First-principles data

crystal, case, functional, shortest N–Ru bond length between adsorbate and surface [Å], N–H bond distance in the adsorbate [Å], N–N bond length in the adsorbate [Å]
NH2NH adsorbed on the (10-15) surface of ruthenium precovered with 1.2 dmpd per nm², "1.69 nm² cell, dmpd: 2,4-dimethylpentadienyl", rev-vdW-DF2, 2.11, 1.03, 1.45